Computed values

crystal	space group	theory	result
Cd4MnSe5	I-4	r2SCAN+rVV10	density of states effective mass for electrons 0.14 m_e; effective conduction band density of states (300 K) 1.3e+18 per cm³; ΔE to next CB (same spin) 1.42 eV; mh 1.3 m_e; hole DOS effective mass 3.1 m_e; effective valence band density of states (300 K) 1.3e+20 per cm³
Mg14ZnSb	Amm2	r2SCAN	shortest Mg–Zn distance 3.05 angstrom; shortest Mg–Sb distance 3.08 angstrom; Mg–Mg nearest-neighbor distance 3.09 angstrom
Mn2OF3	Pnma	r2SCAN+U shifted to the HSE06 gap	direct absorption edge (α = 1 μm⁻¹) 2.77 eV; calculated blueshift of the absorption onset from the bandgap 0.11 eV; direct absorption edge (α = 10 μm⁻¹) 2.92 eV; absorption coefficient at 589 nm from direct transitions 0.00 per μm; ideal solar cell efficiency for a 0.5 μm thick absorber with direct absorption only 7.1 %
YMo2F11	Ibam	r2SCAN+U	net spin moment 0.00 μ_B/atom